Simulation summary

optB88-vdW//rev-vdW-DF2 run on the reaction NH3* → NH2* + H* on Mo(110) (remark: the same calculation in rev-vdW-DF2 missed its lab check) finished: activation barrier from the adsorbed reactant = 0.82 eV, energy of the transition state relative to the gas-phase reactant = -0.30 eV
RPBE//rev-vdW-DF2 run on reaction Al(CH3CH(CH2)CH3)2(EtCp)* → Al(CH3CH(CH2)CH3)(EtCp)* + CH3CH(CH2)CH3* on Al-terminated RuAl(100) finished: activation barrier from the adsorbed reactant = 0.61 eV, energy of the transition state relative to the gas-phase reactant = 0.69 eV
RPBE//rev-vdW-DF2 run on decomposition of adsorbed CH2CNC to adsorbed CH2C and adsorbed CN on the Rh(111) surface finished: activation barrier from the adsorbed reactant = 0.54 eV
RPBE//rev-vdW-DF2 run on the reaction CO* → C* + O* on Ru(10-11) finished: activation barrier from the adsorbed reactant = 1.73 eV, energy of the transition state relative to the gas-phase reactant = 0.10 eV
r2SCAN+rVV10//rev-vdW-DF2 run on splitting of chemisorbed CHC into adsorbed C2 and a hydrogen adatom on Si-terminated MoSi2(112) with the tetragonal structure (remark: the same calculation in rev-vdW-DF2 missed its lab check) finished: activation barrier from the adsorbed reactant = 2.27 eV
RPBE//rev-vdW-DF2 run on formation of Me-amd* and O* from CH3NC(CH3)(O)NCH3* on the (111) surface of iridium, Me-amd: N,N'-dimethylacetamidinate finished: activation barrier from the adsorbed reactant = 0.40 eV
rev-vdW-DF2 run on dissociation of Mo(N(CH3)2)(NH)* into Mo(NH)* and N(CH3)2* on Mo/N-terminated β-Mo2N(001) (remark: this method missed its lab check) finished: activation barrier from the adsorbed reactant = 1.67 eV
r2SCAN+rVV10//rev-vdW-DF2 run on ring-opening of surface-bound cyclo[CCHCHCHCH] into CHCHCHCCH* on the hafnium/nitrogen-terminated (100) facet of HfN (remark: the same calculation in rev-vdW-DF2 missed its lab check; the program warned about an electronic state) finished: activation barrier from the adsorbed reactant = 1.88 eV
r2SCAN+rVV10//rev-vdW-DF2 run on surface reaction SiHCl3* → SiCl3* + H* on the Si-terminated MnP-type RhSi(011) surface (axes b < a < c) (remark: the same calculation in rev-vdW-DF2 missed its lab check) finished: activation barrier from the adsorbed reactant = 0.04 eV, energy of the transition state relative to the gas-phase reactant = -0.51 eV
r2SCAN+rVV10//rev-vdW-DF2 run on splitting of chemisorbed SiH3Br into adsorbed SiH3 and a bromine adatom on Si-terminated WSi2(112) with the tetragonal structure (remark: the same calculation in rev-vdW-DF2 missed its lab check) finished: activation barrier from the adsorbed reactant = 0.25 eV, energy of the transition state relative to the gas-phase reactant = -0.17 eV
r2SCAN+rVV10//rev-vdW-DF2 run on *Nb(CH3)3Cl2 → *Nb(CH2)(CH3)2Cl2 + *H on NbSi2(10-12) (Si-terminated) (remark: the same calculation in rev-vdW-DF2 missed its lab check; the barrier may be too low, as DFT didn't follow the whole path) finished: activation barrier from the adsorbed reactant = 0.53 eV, energy of the transition state relative to the gas-phase reactant = -1.15 eV
r2SCAN+rVV10//rev-vdW-DF2 run on the reaction CH3CH(CH2)O* → CH3CH(CH)O* + H* on Si/Ti-terminated C54-TiSi2(131) (axes a < b < c) (remark: the same calculation in rev-vdW-DF2 missed its lab check) finished: activation barrier from the adsorbed reactant = 0.99 eV
rev-vdW-DF2 run on surface dissociation step Ti(NH3)Cl4* + * → Ti(NH2)Cl4* + H* on N/Ti-terminated TiN(100) (remark: this method missed its lab check; a much lower path may exist) finished: activation barrier from the adsorbed reactant = 1.72 eV